rev-vdW-DF2//r2SCAN+rVV10 run on alpha-cristobalite SiO2 (101) surface, single silanol coverage 4.9 /nm², reaction O-V(NMe2)3* → O-V(NMe2)(NMeCH2)* + HNMe2 (hydrogen transfer between ligands; following O-H* + V(NMe2)4 → O-V(NMe2)3* + HNMe2; the grafted V is bonded to one O of the surface), 1.63 nm² cell (remark: not checked against measurements; the reference surface isn't in its lowest form) finished: activation energy from the start of the reaction path = 1.61 eV, energy barrier of the reverse surface reaction, from adsorbed products = 0.83 eV, Ea,overall incl. desorption (largest energy increase from any state to a later one) = 1.70 eV
HSE06-D3(BJ)//r2SCAN+rVV10 with a CCSD(T) cluster correction run on otherwise H-covered Si(110), reaction Ga(CH3)2* + H* → GaCH3* + CH4(g) (elimination from an adsorbed fragment; the group's CH3 leaves with the other site's H, and its Ga atom bonds to that site) at two bonded surface atoms (Si-Ga(CH3)2 and Si-H), 1.25 nm² cell (remark: not checked against measurements) finished: Ea = 2.37 eV, reverse energy barrier from the product state before desorption = 1.38 eV
HSE06-D3(BJ)//r2SCAN+rVV10 run on OH/H2O-terminated GaN(0001) (3:1 ratio, one ligand on every top Ga), etch step *Ga + *OH + HBr(g) → *Ga-Br + H2O(g) (HBr turning OH into H2O), 1.05 nm² cell (remark: not checked against measurements; a higher saddle may lie on the way; other bonds change too; the polar slab has an unscreened field; the saddle covers only a later part of the step; the saddle may be that of another motion; the surface is metastable, as it has a lower form) finished: activation energy from the initial state = 0.29 eV, ETS relative to the separated reactants = -0.68 eV
r2SCAN+rVV10 run on H-terminated Ge(111) with one H per top-layer Ge atom, etch step (*Ge)3GeCl + H2O(g) → (*Ge)2GeCl(OH) + *GeH (H2O breaking the Ge-Ge back bond), 1.25 nm² cell (remark: this method missed its lab check on barriers) finished: Ea from the adsorbed state = 2.16 eV, ETS relative to the separated reactants = 1.94 eV, reverse activation barrier, Ea,rev = 1.18 eV